Computed values

hydroxylated α-cristobalite SiO2(101) (single silanols, 4.9 OH/nm²), C atom (in C12H34N4Zr; bonded to 3 H and C; C-C 1.52 Å) of reacted Zr(NEtMe)4 (turned into C12H34N4Zr (with H2 from the slab, on O)), coverage 0.61 per nm²; r²SCAN ΔSCF on r²SCAN+rVV10 geometries (remark: not checked against measurements; other products may be lower); core-level C 1s binding-energy shift (relative to C bonded to 3 H and C in gaseous Zr(NEtMe)4) 0.53 eV; initial-state part of the C 1s shift (relative to C bonded to 3 H and C in gaseous Zr(NEtMe)4) 1.02 eV; final-state (screening) part of the C 1s shift (relative to C bonded to 3 H and C in gaseous Zr(NEtMe)4) -0.49 eV